DFT results

Calculations on a neutral selenium vacancy (site 5 of 7) in ordered NbSe1.75Te0.25 in P3m1, trigonal (36 atoms per supercell) with PBE+D3(BJ) (remark: doubtful) yield a density of states within about 0.4 eV of the Fermi energy of 0.708 states/eV per atom.
With PBEsol, we obtain for a sulfur-on-chlorine substitution in Fe2AsCl in P4mm, tetragonal (25% S substitution) a density of states within about 0.4 eV of the Fermi energy of 0.617 states/eV per atom, a spin polarization around the Fermi energy of -10.73 %, a net spin magnetic moment per cell of 15.97 Bohr magnetons and a max. atomic spin moment m_s of 2.197 Bohr magnetons.
Calculations on Na3Au intermetallic in Fm-3m, cubic with PBE yield a density of states within about 0.4 eV of the Fermi energy of 0.295 states/eV per atom and a highest Γ-point phonon frequency of the simulation cell of 190.9 cm⁻¹.
In experiments on Fe (Im-3m), the ordered moment is 2.18 μB (for Fe, spin moment, 3d plus 4s, neutron diffraction). Calculations on bcc iron in Im-3m, cubic with rSCAN yield a density of states within about 0.4 eV of the Fermi energy of 0.744 states/eV per atom, a spin polarization around the Fermi energy of -64.90 % and a max. atomic spin moment m_s of 2.698 Bohr magnetons.
Calculations on a zinc-on-aluminum substitution (site 1 of 2) in NbWMo2Ru2Al2 in P-4m2, tetragonal (25% Zn substitution) with SCAN yield a density of states within about 0.4 eV of the Fermi energy of 0.864 states/eV per atom.
Calculations on a bismuth-on-selenium substitution (site 3 of 3) in Pt3SSe3Te2 in P3m1, trigonal (site fraction 1/12) with optB88-vdW yield a density of states within about 0.4 eV of the Fermi energy of 0.316 states/eV per atom.
Calculations on ordered GaSb0.75P0.25 in P-43m, cubic with LDA yield a density of states within about 0.4 eV of the Fermi energy of 0.036 states/eV per atom.
Calculations on PdNiSi in P31m with r2SCAN yield a density of states within about 0.4 eV of the Fermi energy of 0.229 states/eV per atom.